{"compound": "Ta2Si4C5", "space_group": "R-3m", "system": "at 1.5 GPa", "method": "GGA-PBEsol", "N(E) within ~0.4 eV of EF [states/eV per atom]": 0.178}
{"compound": "ordered Ta0.25Nb1.75CN", "space_group": "C2", "system": "(001) biaxial strain, ε = +0.8%", "method": "r2SCAN+rVV10", "N(E) within ~0.4 eV of EF [states/eV per atom]": 0.524}
{"compound": "Ag5Hg", "space_group": "P3m1", "method": "r²SCAN", "N(E) within ~0.4 eV of EF [states/eV per atom]": 0.254}
{"compound": "Hf5SnN6", "space_group": "C2/m", "system": "(010) biaxial strain, ε = +2.4%", "method": "PW91+SOC", "N(E) within ~0.4 eV of EF [states/eV per atom]": 0.293}
{"compound": "TaHfW2N4", "space_group": "Pmm2", "system": "Pmm2-type order, 67% pairs of dissimilar atoms", "method": "rSCAN", "N(E) within ~0.4 eV of EF [states/eV per atom]": 0.237}
{"compound": "TaRe2SnSe3S5", "space_group": "P3m1", "method": "PBE+D3(BJ)", "N(E) within ~0.4 eV of EF [states/eV per atom]": 0.590, "electron spin polarization in an energy window around EF [%]": 2.41, "largest single-site spin moment (m_max) [μB]": 0.177}
{"compound": "HfTaC2", "space_group": "Cm", "method": "r2SCAN+rVV10", "N(E) within ~0.4 eV of EF [states/eV per atom]": 0.241}
{"compound": "NbMoS3Se", "space_group": "P3m1", "system": "under an applied pressure of 3 GPa", "method": "PBE+D3(BJ)", "N(E) within ~0.4 eV of EF [states/eV per atom]": 0.361}
{"compound": "Ge2SbInTe5", "space_group": "P3m1", "system": "P3m1-type order, 30% pairs of dissimilar atoms", "method": "rVV10", "N(E) within ~0.4 eV of EF [states/eV per atom]": 0.282, "E − E(P3m1 order, 20% unlike pairs) [meV/atom]": -2.397}
{"compound": "AuCu5Sn6", "space_group": "C2/m", "system": "(010) biaxial strain, ε = -3%", "method": "BLYP", "N(E) within ~0.4 eV of EF [states/eV per atom]": 0.381}
{"compound": "Sb5AlP6", "space_group": "Pm", "method": "WC", "N(E) within ~0.4 eV of EF [states/eV per atom]": 0.201}
{"compound": "WSiC2", "space_group": "P3m1", "system": "at 4 GPa", "method": "GGA-PBEsol", "N(E) within ~0.4 eV of EF [states/eV per atom]": 0.329}
{"compound": "Ba3TaTi2O9", "space_group": "P4/mmm", "method": "WC", "remark": "doubtful", "N(E) within ~0.4 eV of EF [states/eV per atom]": 0.196}
{"compound": "Ti2Mo5CrN8", "space_group": "P3m1", "method": "LDA", "N(E) within ~0.4 eV of EF [states/eV per atom]": 0.535}
{"compound": "pyrochlore Cd2Os2O7", "system": "under uniaxial strain of -3% in the [111] direction, other dimensions fixed", "method": "GGA-PBEsol", "N(E) within ~0.4 eV of EF [states/eV per atom]": 0.556, "strain energy per atom [meV/atom]": 11.71, "σ_uniaxial (tensile > 0) [GPa]": -10.04}
{"compound": "Fe5SnN6", "space_group": "C2/m", "method": "r²SCAN", "N(E) within ~0.4 eV of EF [states/eV per atom]": 0.607, "electron spin polarization in an energy window around EF [%]": -33.22, "largest single-site spin moment (m_max) [μB]": 3.420}